{"formula": "EuMg6In2", "sg": "P4/mmm", "xc": "DFT (PBEsol)", "remark": "without LO-TO splitting", "top zone-centre optical mode [cm^-1]": 250}
{"formula": "Sc3Pt2Sn3", "sg": "P-62m", "xc": "r2SCAN meta-GGA", "calculated density [g/cm³]": 8.963, "mean distance to the closest neighbouring atom [Å]": 2.841, "length of lattice vector a [Å]": 7.442, "lattice parameter c [Å]": 3.404, "average distance from the Pt site to its 11 nearest neighbors [Å]": 2.943}
{"formula": "Nb3Au2", "sg": "I4/mmm, no. 139", "case": "under uniaxial strain of +1.5% in the [100] direction", "xc": "OFR2", "DOS near E_F (about ±0.2 eV) [states/eV per atom]": 0.674, "strain-induced change in total energy [meV per atom]": 1.644, "σ (uniaxial, tension positive) [GPa]": 1.922}
{"formula": "Ti3MoAl4", "sg": "C2, no. 5", "xc": "r2SCAN meta-GGA", "DOS near E_F (about ±0.2 eV) [states/eV per atom]": 0.793}
{"formula": "magnesium carbodiimide", "sg": "R-3m, no. 166", "case": "under uniaxial strain of -0.5% in the [0001] direction", "xc": "HSE06 hybrid DFT", "computed E_gap [eV]": 5.18}
{"formula": "MoWTi2Si2Ge6", "sg": "C2", "xc": "GAM", "remark": "doubtful: it relaxed to a cell whose proportions differ from the given one's by over 8%", "heat of formation [eV per atom]": -0.48}
{"formula": "BaSI", "sg": "Immm, no. 71", "xc": "DFT (PBEsol)", "lowest zone-center optical phonon frequency (negative if imaginary) [cm^-1]": 41.46, "relative permittivity ε_r (electronic contribution, averaged over directions)": 4.099, "direction-averaged lattice contribution to the thermal conductivity at room temperature [W/m·K]": 1.812, "directionally averaged lattice thermal conductivity at room temperature without isotope scattering [W/m·K]": 1.812, "mean long-wavelength refractive index": 2.025}
{"formula": "MnP-type PdSi", "sg": "Pnma", "case": "-3.6% biaxial strain in the (100) plane, other dimensions held", "xc": "DFT (PBEsol)", "remark": "without LO-TO splitting", "top zone-centre optical mode [cm^-1]": 425}